DFT results

compound	system	functional	Mo 3d5/2 core-level binding energy relative to E_F (calibrated against one experimental peak) [eV]	Mo 3d5/2 binding energy shift relative to the substrate peak [eV]
clean Mo(110) surface	surface Mo atom (bonded to H and 10 Mo, and to C of the adsorbate; level with the adsorbate-free surface's top heavy atom) beside intact adsorbed HCHO, adsorbed at a surface density of 0.89 × 10¹⁴ per cm²	PBEsol ΔSCF on r2SCAN+rVV10 geometries	227.72	-0.17